| Compound | Space group | System | Functional | Remark | Result |
|---|---|---|---|---|---|
| Ga2O3 with an amorphous structure | - | O atom (neighbours Ga at 1.81 Å (which has 3 O), Ga at 1.89 Å (4 O), Ga at 1.97 Å (6 O); 2.83 Å from the defect) at an O vacancy (charge 0; the missing O was bonded to 3 Ga; nearest metals Ga at 1.3 Å, Ga at 1.8 Å, Ga at 1.9 Å, Ga at 3.2 Å and Ga at 3.4 Å) | r2SCAN ΔSCF | not checked against measurements; a learned potential made the glass; includes a lasting rearrangement of the glass | XPS chemical shift ΔE_b of the O 1s level relative to its mean in the defect-free film -0.42 eV |
| reduced-density amorphous InGaZnO4 (ρ = 5.24 g cm⁻³) | - | O atom (neighbours Ga at 1.92 Å (which has 4 O), In at 2.16 Å (4 O), In at 2.37 Å (6 O), Zn at 2.37 Å (4 O); 2.19 Å from the defect) at an O vacancy (charge +2; the missing O was bonded to 1 In and 2 Ga; nearest metals Ga at 1.9 Å, Ga at 2.0 Å, In at 2.6 Å, In at 3.0 Å and Zn at 3.5 Å) | HSE06 ΔSCF on r2SCAN geometries | not checked against measurements; a learned potential made the glass; without the cell's charged background, about 0.2 eV higher per unit of positive charge | XPS chemical shift ΔE_b of the O 1s level relative to its mean in the defect-free film 0.61 eV |
| sapphire (Al2O3) | - | silicon–vacancy complex (Si_Al–v_Al), charge -2, atom: O with 3 Al at 1.76 to 1.84 Å, 2.1 Å from the defect | r2SCAN ΔSCF | such values missed their lab check | E_B(O 1s) − E_B(O 1s, perfect crystal) -1.68 eV; initial-state O 1s binding-energy shift with respect to the pristine crystal -1.87 eV; final-state term of the O 1s CLS (referenced to the defect-free bulk) 0.19 eV |
| TaN(001)/a-SiO2/TaN(001) MIM structure with 4.0 added oxygen atoms per nm² | - | O atom (bonded to 2 Si at 1.64 to 1.66 Å with an angle of 134°; 5.3 Å into the amorphous SiO2 from the electrode's outer plane) in a stack | r2SCAN ΔSCF | atoms' shifts narrowly missed their lab check; one small model of the interface; the shift's zero is unsure by a few tenths of an eV | ΔBE(O 1s) vs. the mean in amorphous SiO2 at 3–5.5 Å from the metal -0.03 eV |
| wurtzite BeO | P63mc, No. 186 | hydrogen–hydrogen complex (H_i–H_i), charge 0, atom: O with 4 Be at 1.61 to 1.72 Å, 1.8 Å from the defect | HSE06 ΔSCF on r2SCAN geometries | such values missed their lab check | E_B(O 1s) − E_B(O 1s, perfect crystal) -0.27 eV |
| a-In–Ga–Zn–O with cation ratio In:Ga:Zn = 10:1:1 | - | O atom (neighbours In at 2.11 Å (which has 5 O), In at 2.25 Å (6 O), In at 2.25 Å (5 O), In at 2.30 Å (5 O)), pristine, quenched model 4 | r2SCAN ΔSCF | not checked against measurements; a learned potential made the glass | XPS chemical shift ΔE_b of the O 1s level relative to its mean in the defect-free film 0.32 eV |
| hydroxylated h-La2O3(0001) with 10.0 OH nm⁻² | - | surface O atom (bonded to 2 H and 2 La; donating an H bond to O, donating an H bond to S; 0.1 Å above the adsorbate-free surface's top heavy atom) beside reacted EtSH (split into C2H5S (on La) and H (on O)), surface coverage 0.83 nm⁻² | r2SCAN ΔSCF on r2SCAN+rVV10 geometries | its lab check passed, but had no case like this; one of several forms of this termination; the surface is metastable, as it has a lower form; the substrate's O line converged slowly; other products may be lower; a little less sure, as it converged slowly | O 1s binding energy shift relative to the substrate peak 3.90 eV; final-state (screening) contribution to the O 1s binding energy shift from the substrate line 1.67 eV |
| amorphous In-Ga mixed oxide with a molar In-to-Ga ratio of 1:2 | - | O atom (neighbours Ga at 1.96 Å (which has 6 O), Ga at 1.98 Å (5 O), In at 2.18 Å (6 O), In at 2.26 Å (5 O)), pristine, quenched model 1 | r2SCAN ΔSCF | not checked against measurements; a learned potential made the glass | XPS chemical shift ΔE_b of the O 1s level relative to its mean in the defect-free film 0.18 eV |
| a-In–Ga–Zn–O with cation ratio In:Ga:Zn = 4:2:3 | - | O atom (of a hydroxyl; neighbours Zn at 1.93 Å (which has 4 O), Zn at 2.20 Å (4 O), In at 2.37 Å (3 O); H at 0.994 Å; 0.99 Å from the defect) at interstitial H (charge -1; as a hydroxyl; nearest metals Zn at 2.5 Å, Zn at 2.5 Å, In at 2.6 Å, In at 2.9 Å and In at 3.0 Å) | r2SCAN ΔSCF | a learned potential made the glass; it may ionize in a larger cell; metals trap two of the electrons, and in HSE06 such forms are almost never as stable as charge +1; without the cell's charged background, about 0.2 eV higher per unit of positive charge | XPS chemical shift ΔE_b of the O 1s level relative to its mean in the defect-free film 1.04 eV |
| (101) surface of α-cristobalite SiO2 with a single-silanol density of 4.9 nm⁻² | - | O atom (in C8H19MoN2O; bonded to H and Mo; accepting an H bond from O) of the adsorbed product of the step O-Mo(NtBu)2(NMe2)* + H2O → O-Mo(NtBu)2(OH)* + HNMe2 (earlier: Mo(NtBu)2(NMe2)2 binds at O-H and loses NMe2 as HNMe2), surface coverage 0.61 nm⁻² | HSE06 ΔSCF on r2SCAN+rVV10 geometries | not checked against measurements; the product may have lower forms | oxygen 1s core-electron binding energy shift (ΔCEBE) from O bonded to 2 H in gaseous H2O -2.18 eV |
| Cu2O | Pn-3m | Zn on Cu's site, charge +1, atom: O with 1 Zn at 1.85 Å and 3 Cu at 1.85 Å, 1.9 Å from the defect | PBEsol ΔSCF on r2SCAN geometries | such values missed their lab check; less sure, as charge may have moved towards the hole | E_B(O 1s) − E_B(O 1s, perfect crystal) 0.74 eV |
| a-In–Ga–Zn–O with cation ratio In:Ga:Zn = 4:1:1 | - | hydroxyl's O at interstitial H (charge -1; with two electrons trapped on metals) | HSE06 ΔSCF on r2SCAN geometries | a learned potential made the glass; without the cell's charged background, about 0.2 eV higher per unit of positive charge; some sites may ionize in a larger cell; some sites aren't minima in HSE06; some sites include a lasting rearrangement of the glass; most sites are probably less stable than at charge +1 | ΔE_B(O 1s) averaged over the 3 sites with a first coordination shell of 1 In and 1 Ga, measured from the mean O value in the film without defects 1.46 eV |
| cubic Y2O3 | Ia-3, No. 206 | silicon substituting for yttrium, charge +1, on the Y site with 6 O at 2.25 to 2.33 Å, atom: O with 1 Si at 1.69 Å and 3 Y at 2.44 to 2.50 Å, 1.7 Å from the defect | HSE06 ΔSCF on r2SCAN geometries | such values missed their lab check | E_B(O 1s) − E_B(O 1s, perfect crystal) 1.45 eV |
| a-Al2O3 on a-InGaZn4O7 | - | O atom (bonded to 1 H at 0.98 Å, 1 Al at 1.92 Å and 1 Zn at 2.07 Å; bonded to the added H; 0.1 Å into the amorphous InGaZn4O7 from the interface) at C on O's site with added H (charge +4; spin moment 1 μB; 1.6 Å into the amorphous InGaZn4O7 from the interface) in a stack | r2SCAN ΔSCF on HSE06 geometries | atoms' shifts narrowly missed their lab check; one small model of the interface; the mean of any spin-split line; includes a wider rearrangement of the stack; a lower structure may be missing | O 1s BE shift vs. the same atom without the defect 2.21 eV |
| fluorinated m-HfO2(-111) slab with 18.3 F atoms per nm² of surface | - | O atom (bonded to C, and to Hf of the surface) of intact adsorbed Mo(CO)6, surface coverage 0.76 nm⁻² | PBEsol ΔSCF on r2SCAN+rVV10 geometries | not checked against measurements; the surface is metastable, as it has a lower form; a bond of the surface opens | core-level O 1s binding-energy shift (relative to O bonded to C in gaseous hexacarbonylmolybdenum) -0.10 eV |
| overlayer of Al2O3 on (001)-oriented In0.5Ga0.5As terminated by cations | - | O atom (bonded to 1 Al at 1.77 Å and 1 Ga at 1.80 Å with an angle of 116°; 1.8 Å from the defect's centre; 0.1 Å into the amorphous Al2O3 from the interface) at a Ga dangling bond (backed by two As and one O) (charge +1; 0.9 Å into the In0.5Ga0.5As from the interface) in a stack | r2SCAN ΔSCF on HSE06 geometries | atoms' shifts narrowly missed their lab check; one small model of the interface; the alloy is an ordered stand-in | O 1s BE shift vs. the same atom without the defect 0.73 eV |
| a-HfO2 on a-InGaZn4O7 | - | O atom (bonded to 1 H at 0.97 Å, 1 Zn at 1.99 Å and 2 Hf at 2.23 to 2.75 Å; bonded to the added H; 0.1 Å into the amorphous InGaZn4O7 from the interface) at an O vacancy with added 2 H (charge +2; 0.1 Å into the amorphous InGaZn4O7 from the interface) in a stack | r2SCAN ΔSCF on HSE06 geometries | atoms' shifts narrowly missed their lab check; one small model of the interface; includes a wider rearrangement of the stack | O 1s chemical shift from the average binding energy in the bulk-like region of the amorphous InGaZn4O7 in the absence of the defect 1.54 eV |
| a-In–Ga–Zn–O with cation ratio In:Ga:Zn = 1:1:2 | - | O atom (of a hydroxyl; neighbours Zn at 2.13 Å (which has 4 O), In at 2.17 Å (5 O), In at 2.39 Å (5 O); H at 1.018 Å; 1.02 Å from the defect) at interstitial H (charge +1; as a hydroxyl; nearest metals In at 2.5 Å, Zn at 2.5 Å, In at 2.7 Å, In at 2.7 Å and Zn at 2.7 Å) | LAK ΔSCF on r2SCAN geometries | a learned potential made the glass; without the cell's charged background, about 0.2 eV higher per unit of positive charge | XPS chemical shift ΔE_b of the O 1s level relative to its mean in the defect-free film 1.53 eV |
| amorphous In-Ga-Zn oxide (In:Ga:Zn = 2:3:1) | - | O atom (of a hydroxyl; neighbours Ga at 1.90 Å (which has 4 O), In at 2.12 Å (6 O); H at 1.004 Å; 1.0 Å from the defect) at interstitial H (charge -1; as a hydroxyl; nearest metals Ga at 2.5 Å, In at 2.5 Å, Ga at 2.6 Å, Ga at 3.0 Å and Ga at 3.0 Å) | HSE06 ΔSCF on r2SCAN geometries | a learned potential made the glass; it may ionize in a larger cell; metals trap two of the electrons, and in HSE06 such forms are almost never as stable as charge +1; without the cell's charged background, about 0.2 eV higher per unit of positive charge | XPS chemical shift ΔE_b of the O 1s level relative to its mean in the defect-free film 1.27 eV |
| c-In2O3 | - | silicon–oxygen complex (Si_In–O_i), charge +1, on the In site with 6 O at 2.13 to 2.23 Å, atom: O with 1 O at 1.48 Å and 1 Si at 1.73 Å, part of the defect | r2SCAN ΔSCF | such values missed their lab check | E_B(O 1s) − E_B(O 1s, perfect crystal) 2.81 eV; initial-state O 1s binding-energy shift with respect to the pristine crystal 2.15 eV; final-state term of the O 1s CLS (referenced to the defect-free bulk) 0.66 eV |
| amorphous HfO2 on amorphous Al2O3 | - | O atom (bonded to 3 Hf at 1.97 to 2.17 Å; 2.1 Å from the defect's centre; 2.2 Å into the amorphous HfO2 from the interface) at an O vacancy (charge 0; 4.1 Å into the amorphous HfO2 from the interface) in a stack | r2SCAN ΔSCF on HSE06 geometries | atoms' shifts narrowly missed their lab check; one small model of the interface | O 1s BE shift vs. the same atom without the defect 0.12 eV |
| Si4O5N2/Si(001) stack | - | O atom (bonded to 2 Si at 1.63 Å with an angle of 154°; 4.5 Å into the amorphous Si4O5N2 from the interface) in a stack | PBEsol ΔSCF on HSE06 geometries | atoms' shifts narrowly missed their lab check; one small model of the interface | O 1s CLS vs. mean BE inside a-Si4O5N2 0.15 eV; O 1s XPS shift (initial-state part, referenced to the average peak position inside the amorphous Si4O5N2 film) 0.13 eV; final-state contribution to the O 1s core-level shift relative to the mean line inside the amorphous Si4O5N2 0.02 eV |
| amorphous In-Ga-Zn oxide (In:Ga:Zn = 2:1:2) | - | O atom (neighbours Zn at 1.99 Å (which has 4 O), In at 2.05 Å (4 O), In at 2.12 Å (5 O), Zn at 2.12 Å (4 O); 3.0 Å from the defect) at an O vacancy (charge 0; the missing O was bonded to 1 In, 1 Ga and 1 Zn; nearest metals Ga at 1.6 Å, Zn at 1.6 Å, In at 2.0 Å, In at 3.5 Å and Ga at 3.6 Å) | HSE06 ΔSCF on r2SCAN geometries | not checked against measurements; a learned potential made the glass | XPS chemical shift ΔE_b of the O 1s level relative to its mean in the defect-free film -0.28 eV |
| a-Hf0.5Zr0.5O2 on a-SiO2 | - | O atom (bonded to 1 Si at 1.67 Å and 2 Zr at 2.18 Å; 0.6 Å into the amorphous Hf0.5Zr0.5O2 from the interface) in a stack | HSE06 ΔSCF | atoms' shifts narrowly missed their lab check; one small model of the interface | O 1s CLS vs. mean BE inside a-Hf0.5Zr0.5O2 1.35 eV |
| monoclinic ZrO2 | - | tin substituting for zirconium, charge -2, atom: O with 2 Zr at 1.99 to 2.10 Å and 1 Sn at 2.17 Å, 2.2 Å from the defect | r2SCAN ΔSCF | such values missed their lab check | oxygen 1s core-electron binding energy minus its value at the same site in the defect-free lattice -0.71 eV; O 1s core-level shift with respect to the site-averaged pristine bulk value -0.93 eV; initial-state O 1s binding-energy shift with respect to the corresponding site in the pristine crystal -0.57 eV; final-state contribution to the O 1s core-level shift relative to the same site in the perfect crystal -0.14 eV |
| TiN(001)/monoclinic HfO2(010)/TiN(001) capacitor with excess oxygen (3.7 atoms/nm²) | - | O atom (bonded to 1 Ti at 1.92 Å and 3 Hf at 2.19 to 2.43 Å; bonded to the added Ti; 4.2 Å into the monoclinic HfO2(010) from the electrode's outer plane) at Ti on Hf's site (3.2 Å into the monoclinic HfO2(010) from the electrode's outer plane) in a stack | r2SCAN ΔSCF | atoms' shifts narrowly missed their lab check; one small model of the interface | O 1s BE shift vs. the same atom without the defect 0.06 eV |
| atomistic model 4 of SiO2 on the (001) surface of silicon | - | O atom (bonded to 1 H at 0.96 Å and 1 Si at 1.61 Å with an angle of 120°; 3.3 Å into the amorphous SiO2 from the interface) in a stack | PBEsol ΔSCF on HSE06 geometries | atoms' shifts narrowly missed their lab check; one small model of the interface | O 1s CLS vs. mean BE inside a-SiO2 0.03 eV; O 1s XPS shift (initial-state part, referenced to the average peak position inside the amorphous SiO2 film) -0.15 eV; final-state contribution to the O 1s core-level shift relative to the mean line inside the amorphous SiO2 0.18 eV |
| Hf0.5Zr0.5O2/SiO2 gate stack on Si(001) | - | O atom (bonded to 3 Zr at 2.12 to 2.35 Å and 1 Hf at 2.19 Å; 4.0 Å into the amorphous Hf0.5Zr0.5O2 from the SiO2/Hf0.5Zr0.5O2 interface nearest the channel's upper face) in a stack | r2SCAN ΔSCF on HSE06 geometries | atoms' shifts narrowly missed their lab check; one small model of the interface; a final state kept from drawing electrons into an empty level; includes this model's interface dipole | O 1s BE shift (vs. mean line inside the a-SiO2 on top of the channel) -1.60 eV |
| rutile SnO2 | P42/mnm, No. 136 | indium–hydrogen complex (In_Sn–H_i), charge 0, atom: O with 1 H at 0.98 Å, 2 Sn at 2.15 to 2.17 Å and 1 In at 2.29 Å, 1.0 Å from the defect | PBEsol ΔSCF on r2SCAN geometries | such values missed their lab check | E_B(O 1s) − E_B(O 1s, perfect crystal) 1.82 eV |
| Ru(0001) surface with a 1/4 ML p(2×2) oxygen adlayer in hcp hollow sites | - | O atom (bonded to C and Hf, and to Ru of the surface; one of 2 alike) of intact adsorbed Hf(OMe)4, surface coverage 0.99 nm⁻² | PBEsol ΔSCF on r2SCAN+rVV10 geometries | not checked against measurements | core-level O 1s binding-energy shift (relative to O bonded to C and Hf in gaseous Hf(OMe)4, after adding the adsorbate-free surface's work function) -0.66 eV |
| amorphous Ga-Zn oxide (Ga:Zn = 5:1) | - | O atom (neighbours Ga at 1.76 Å (which has 3 O), Ga at 1.79 Å (4 O); 2.21 Å from the defect) at an O vacancy holding one H (charge +1; as H on metal; the missing O was bonded to 3 Ga; nearest metals Ga at 1.7 Å, Ga at 1.8 Å, Ga at 2.2 Å, Ga at 3.5 Å and Ga at 3.5 Å) | HSE06 ΔSCF on r2SCAN geometries | not checked against measurements; a learned potential made the glass; without the cell's charged background, about 0.2 eV higher per unit of positive charge | XPS chemical shift ΔE_b of the O 1s level relative to its mean in the defect-free film -0.54 eV |
| 4H-SiC | - | oxygen–oxygen complex (O_i–O_i), 4H polytype, charge -2, atom: O with 1 C at 1.44 Å and 2 Si at 1.63 to 2.09 Å, part of the defect | PBEsol ΔSCF on r2SCAN geometries | such values missed their lab check | O 1s core-level binding energy shift relative to substitutional O on the C site in charge state +2 -2.78 eV |